First-principles data

GeH2Sr3 (Cmcm, #63) / r2SCAN+rVV10 / hole mass (along a) 0.53 m_e / hole mass (along b) 2.1 m_e / hole mass (along c) 3.7 m_e
LaRh2PdB (P4/mmm) / r2SCAN meta-GGA / absorption of a small sphere in water (400 to 700 nm) 12 μm²/μm³ / absorption of a small sphere in water (700 to 1350 nm) 2.8 μm²/μm³
B2Mg3MnO8 (C2/m, #12) / r2SCAN+U / elastic constant (C46) -9.5 GPa
Rb2OsF8 (Imm2) / r2SCAN meta-GGA / cohesive energy with spin-orbit coupling 3.84 eV/atom